Simulation summary

Calculations on Mg3Sb2 (Ia-3, cubic) with DFT (r2SCAN) yield an energy of formation of -0.5 eV per atom. Measurements on Mg3Sb2 (trigonal, P-3m1) find a formation enthalpy of -313 kJ/mol (298 K). Calculations on MgScGaTiO6 (R3) with DFT (r2SCAN) yield an energy of formation of -3.1 eV per atom. Calculations on PdH (Pbam, orthorhombic) with DFT (r2SCAN) yield an energy of formation of -0.1 eV per atom. With DFT (r2SCAN), we obtain for Ba3TiO5 (Amm2, orthorhombic) an energy of formation of -3.2 eV per atom. Calculations on PtAuTe4 (P2/m, monoclinic) with r2SCAN+rVV10 yield an energy of formation of -0.2 eV per atom. With DFT (r2SCAN), we obtain for TiTa4Fe6Sb5 (R3m) an energy of formation of -0.1 eV per atom. With DFT (r2SCAN), we obtain for W5O12F2 (Cmmm, orthorhombic) an energy of formation of -2.2 eV per atom. Calculations on GeIrSe (Pca21) with r2SCAN+rVV10 yield an energy of formation of -0.3 eV per atom. With r2SCAN+U, we obtain for RaCr2VO6 (Cmcm, orthorhombic) an energy of formation of -2.6 eV per atom. Calculations on Tl4MgTe7 (P-421m, tetragonal) with r2SCAN+rVV10 yield an energy of formation of -0.3 eV per atom. Calculations on Bi2Nb3O6 (P-62m) with DFT (r2SCAN) yield an energy of formation of -2.0 eV per atom. With DFT (r2SCAN), we obtain for Rb2Si2O5 (R-3) an energy of formation of -2.7 eV per atom. Measurements on Rb2Si2O5 (phase not stated) find a formation enthalpy of -587.5 kcal/mol (298 K).